Computed values

Formula & System & Functional & Remark & Result \\
\hline
amorphous SiO2 with 4.1 OH per nm² & reaction [CH3O3S]* + Hf(NMe2)4 → NMe2* + [CH3O3S]Hf(NMe2)3 (Hf(NMe2)4 = tetrakis(dimethylamido)hafnium) at a full inhibitor layer of methanesulfonic acid (bound by MeSO3H + OH* → CH3SO3* + H2O; 3.4 per nm²), 1.45 nm² cell & rev-vdW-DF2//r²SCAN+rVV10 & not checked against measurements; an unconfirmed saddle; one patch of a glass that a learned potential made; the slab has a lower form & transition-state energy relative to the separated reactants 0.14 eV; activation barrier from the adsorbed state 0.88 eV \\
a-Si3N4 with 4.3 NH2/nm² and 4.3 NH/nm² & reaction N-H* + Hf(NMe2)4 → N-Hf(NMe2)3* + HNMe2 (Hf(NMe2)4 = tetrakis(dimethylamido)hafnium) at a full inhibitor layer of butyltrihydroxysilane (bound by Si(nBu)(OH)3 + NH2* → SiC4H11O3* + NH3; 3.4 per nm²), less one molecule per cell,, 1.16 nm² supercell & optB88-vdW//r²SCAN+rVV10 & not checked against measurements; an unconfirmed saddle; its edge-sharing tetrahedra may be unusually reactive; one patch of a glass that a learned potential made; the reference layer relaxed to a lower form; the slab has a lower form & transition-state energy relative to the separated reactants 0.00 eV; activation barrier from the adsorbed state 1.67 eV; transition-state energy difference between the inhibited and uninhibited surfaces (inhibited − uninhibited, each at its best site) 0.94 eV \\